Calculated properties

HSE06 gives Zn₃Sc₂Os (space group P4/mmm, #123) (keeping the Mg₃Sc₂Os lattice) a computed energy gap of 0.0 eV.
rVV10 gives GdFClI (space group R3m, #160) a lowest zone-center optical phonon frequency (negative if imaginary) of 76.26 cm^-1.
r2SCAN predicts that SrSbBiO₆ (space group P312, #149) (-1.5% strain applied along the [112̄0] axis) has a lattice constant a of 5.443 Å, a unit-cell edge length c of 5.399 Å, a mass density of 6.236 g/cm3, a mean NN distance of 2.069 Å, a distance from bismuth to the closest atom in its first coordination shell of 2.096 Å and a maximum first-shell Bi–neighbour separation r_max of 2.108 Å.
PET-OMAD-S (machine-learned potential) gives ZrCuSn (space group P63mc) (+0.5% biaxial strain in the (0001) plane) an average volume per atom of 18 Å³/atom.